Calculated properties

excess V atom in non-crystalline Ni60Nb40, relaxation started from the biggest holes in the network, averaged over sites; DFT-r2SCAN (remark: not checked against measurements; a learned potential made the glass); E_sol vs. bulk V: 0.59 eV; transition-state solution energy for the easiest hop, relative to bulk vanadium: 1.82 eV
monoclinic hafnium(IV) oxide, complex formed by a Zr substitutional on Hf and a La substitutional on Hf, charge +1, spin 1, about C1 symmetry, nucleus: O with 1 Zr at 2.05 Å, 1 Hf at 2.22 Å, 1 O at 2.29 Å and 1 La at 2.34 Å, with the most spin; DFT-HSE06; p-orbital spin population in the atom's PAW sphere: 0.426 electrons
inward diffusion of H at the Ru(10-11) surface, 1.5 H atoms/nm², from its most stable site on the surface to that up to 2.15 Å deep, no tunneling; RPBE + harmonic transition-state theory on rescaled rev-vdW-DF2 geometries and vibrations (remark: the same calculation in rev-vdW-DF2 missed its lab check); log₁₀(k/s⁻¹) at 200 °C: -3.6; log₁₀(k/s⁻¹) at 300 °C: -0.7; log₁₀(k/s⁻¹) at 400 °C: 1.3
α-aluminum(III) oxide (space group R-3c), Ta substitutional on Al, charge -1, spin 3/2, about C3 symmetry, nucleus: Al with 6 O at 1.84 to 2.01 Å, 3.51 Å from the atom with the most spin, mean of 3 alike; DFT-HSE06 (remark: the isotropic part lacks core polarization); ²⁷Al Fermi contact coupling A_iso: 8.30 MHz; ²⁷Al anisotropic hyperfine constant b (A∥ = a + 2b): 0.68 MHz
gaseous NbCl5(OMe2), name: pentachloro(dimethyl ether)niobium; binary-encounter-Bethe (BEB) theory on G0W0 levels//ωB97X-D3(BJ) (remark: not checked against measurements); total electron impact ionisation cross-section at 12 eV: 0.656 Å²; total electron impact ionisation cross-section at 15 eV: 4.32 Å²; total electron impact ionisation cross-section at 20 eV: 11.4 Å²; total electron impact ionisation cross-section at 30 eV: 21.0 Å²; total electron impact ionisation cross-section at 50 eV: 28.5 Å²; total electron impact ionisation cross-section at 70 eV: 29.9 Å²
α-cristobalite SiO2(101) with 4.9 single silanols per nm², C atom (bonded to 3 H and C; one of 9 alike) of intact adsorbed Al(tBu)3, coverage 0.61 per nm²; PBEsol ΔSCF on r2SCAN+rVV10 geometries (remark: its lab check passed, but had no case like this); E_B(C 1s) (adsorbate-free surface E_vac = 0, calibrated to one experimental line): 289.25 eV
breaking of the Si–O bond of Si(CH3)2–O by H3PO4 in aqueous solution, in the Si(CH3)2O(SiH2O) ring representing a low-k organosilicate, 3 additional explicit water molecules, 1 M etchant, associative mechanism; PBE0-D3(BJ)/SMD//B3LYP-D4 (remark: this method missed its lab check); Gibbs free energy barrier at 25 °C (largest rise from the reactants or any preceding minimum): 51.5 kJ mol⁻¹; decadic logarithm of the Eyring–Polanyi rate per bond in s⁻¹ at 25 °C with etchant at 1 mol dm⁻³: 3.8
interfacial Si vacancy (V_Si) at SiO2/Si(001), model 3, on the Si side, 0.5 Å from interface 1, site with 4 Si nearest neighbors, Fermi level at the Si valence band maximum, Si reservoir; HISS (remark: one site in one model; not checked against measurements); E^f (q = -1): 3.02 eV
diffusion of the pair of substitutional Mo and a vacancy on Al sites along the Σ5 (310)[001] symmetric tilt grain boundary in L12 Al3Sc; DFT-r2SCAN (remark: not checked against measurements); activation energy for migration along [001]: 2.87 eV; activation energy for migration along [1-30]: 4.38 eV; migration barrier along the easiest direction, referenced to bulk: 0.83 eV; migration barrier in the easiest direction minus the bulk's, plus the segregation energy: -1.80 eV
amorphous Ga-Zn-O with Ga:Zn = 1:5, Zn atom (bonded to 4 O; 3.91 Å from the defect) at an O vacancy holding one H (charge +1; as H on metal; the missing O was bonded to 4 Zn; nearest metals Zn at 1.6 Å, Zn at 2.0 Å, Zn at 2.1 Å, Zn at 2.9 Å and Zn at 3.5 Å); DFT-r2SCAN (remark: not checked against measurements; a learned potential made the glass; without the cell's charged background, about 0.2 eV higher per unit of positive charge; with the core hole its sign may differ); initial-state Zn 1s core-level shift (CLS) from the mean Zn binding energy in the defect-free film: 0.05 eV; initial-state Zn 1s core-level binding energy shift relative to the same atom in the defect-free structure: 0.17 eV
aqueous cleavage of the Si-N bond of Si(OPO(OH)2)(OH)2-NHSiH3 (a cluster model of nitride in phosphoric acid) by F⁻ with NH4⁺, microsolvated by 3 additional H2O, c(preassociated etchant) = 1 mol/L, associative path; r2SCAN-D4/SMD//B3LYP-D4 (remark: this method missed its lab check; the change with temperature is unreliable; a deeper minimum may come first, from which it would be higher; ωB97M-V's Si-N barriers are far below those from measured etch rates); per-bond log10 TST rate (rate in s⁻¹) for 1 M preassociated etchant at T = 80 °C: 7.7
amorphous In-Ga-O with In:Ga = 1:5, Ga atom (bonded to 5 O; 2.84 Å from the defect) at interstitial H (charge -1; as H on metal; nearest metals Ga at 1.6 Å, Ga at 2.3 Å, Ga at 2.4 Å, Ga at 2.8 Å and Ga at 3.0 Å); LAK on r2SCAN geometries (remark: such values missed their lab check; a learned potential made the glass; usually not the lowest form at this charge); NQCC C_Q for Ga-71: 14.8 MHz
GaAlSb2 (space group P-4m2), Mo interstitial defect, chemically ordered alloy, growth conditions giving the lowest formation energy, Δμ(Mo) = -0.18 eV with respect to elemental Mo; r2SCAN+rVV10 with HSE06 band edges (remark: a lower state may be missing; not checked against measurements); defect formation energy of the +2 charge state for E_F at the valence band edge: 2.55 eV; defect formation energy of the +1 charge state for E_F at the valence band edge: 2.65 eV; defect formation energy of the 0 charge state for E_F at the valence band edge: 3.13 eV; defect formation energy of the -1 charge state for E_F at the valence band edge: 4.64 eV; midgap formation energy: 3.13 eV
CH3C(O)2CHC(C)O_ads on rhodium (100); optB88-vdW//rev-vdW-DF2 (remark: the same calculation in rev-vdW-DF2 missed its lab check); formation energy referenced to gas-phase CH4, H2O and H2: 5.72 eV
zinc blende ZnO with La on 8.33% of the cation sites and compensating vacancies on 4.17% of the cation sites, stress-free, one quasi-random Zn42La4O48 cell; r2SCAN+rVV10 (remark: not checked against measurements); lattice constant a: 4.587 angstrom
hexagonal lanthanum sesquioxide, Si interstitial defect, each chemical potential set to the energy per atom of the pure element; rev-vdW-DF2 with HSE06 band edges (remark: a lower state may be missing; an unsure finite-size correction; not checked against measurements); midgap formation energy: 0.65 eV
zinc-blende GaAs (space group F-43m), Cu on Ga's site next to interstitial H, net spin 1 μB at charge 0 and 0 μB at charge -1; DFT-HSE06; generalised configuration coordinate offset ΔQ between the 0 and -1 charge states: 1.88 amu^½ Å; ΔR_max between charge states 0 and -1: 0.07 angstrom
R3m-phase InGaZnO4 doped on the Ga site at Pb/(Pb + Ga) = 11.1 at.% (1.4×10²¹ Pb atoms/cm³), Ga/Zn layer-ordered crystal, periodic neutral dopants, pristine r2SCAN cell, no SOC; DFT-r2SCAN (remark: not checked against measurements; its carriers are neither clearly free nor bound); M_tot per dopant: 0.93 μ_B; local magnetic moment of Pb: 0.25 μ_B; magnetic moment on the nearest neighbors of Pb: 0.50 μ_B
ZrO2(-111) (monoclinic, hydroxylated, bridging OH at 4.5 nm⁻²), surface Zr atom (bonded to 6 O, and to N of the adsorbate; 1.3 Å below the adsorbate-free surface's top heavy atom) beside intact adsorbed (3-aminopropyl)triethoxysilane, adsorbed at a surface density of 0.75 × 10¹⁴ per cm²; r2SCAN ΔSCF on r2SCAN+rVV10 geometries (remark: its lab check passed, but had no case like this; its calibration, in a metal, may not carry over; a bond of the surface opens; less sure for a transition metal in a compound); E_B(Zr 3d5/2) (adsorbate-free surface E_vac = 0, calibrated to one experimental line): 186.27 eV
amorphous In-Zn-O with In:Zn = 1:5, In atom (bonded to 5 O; 3.19 Å from the defect) at interstitial H (charge +1; as a hydroxyl; nearest metals Zn at 2.4 Å, Zn at 2.6 Å, Zn at 2.6 Å, Zn at 2.8 Å and Zn at 2.9 Å); DFT-r2SCAN (remark: such values missed their lab check, which had only other elements; a learned potential made the glass; includes a lasting rearrangement of the glass); QCC C_Q for In-115: -165 MHz; EFG tensor asymmetry: 0.14
amorphous WO3, reaction W-O + H2 → W-H + H-O of one molecule with one W-O bond, at the bond with the lowest transition state found; r2SCAN on r2SCAN+rVV10 geometries (remark: barely checked against measurements; a learned potential made the glass; its cells are open ones, with large voids; probably about 0.2 eV too low, to judge by coupled cluster on molecules; the search is unsure in glasses with a metal; reducing the cations instead may be far more favourable; the attacked bond doesn't fully break); energy barrier relative to the most stable pre-reaction complex at the bond: 1.42 eV
amorphous Ga-Zn-O with Ga:Zn = 1:1, Zn atom (bonded to 4 O at 1.90 to 2.09 Å), sample 6, generated by quenching, no defect introduced; HSE06 on r2SCAN geometries (remark: such values missed their lab check; a learned potential made the glass); electric quadrupole interaction constant C_Q(⁶⁷Zn): 19.6 MHz
amorphous In-Ga-Zn oxide (In:Ga:Zn = 2:1:2), O atom (bonded to 3 In and 1 Ga; 2.98 Å from the defect) at an O vacancy holding one H (charge -1; as H on metal; the missing O was bonded to 3 In and 1 Zn; nearest metals In at 1.8 Å, In at 2.2 Å, Zn at 2.2 Å, In at 2.3 Å and Zn at 3.7 Å); LAK on r2SCAN geometries (remark: such values missed their lab check; a learned potential made the glass; it may ionize in a larger cell; metals trap two of the electrons, and in HSE06 such forms are almost never as stable as charge +1); ¹⁷O quadrupole coupling constant (C_Q): -4.02 MHz
[Pt(NH3)(OH)4(H2O)]⁰(aq), singlet state, octahedral geometry; B3LYP-D4/C-PCM with no outer waters; r(O–H) for the most positive H: 0.976 angstrom; zero-point energy (ZPE): 311.5 kJ mol⁻¹; coordination number of Pt: 6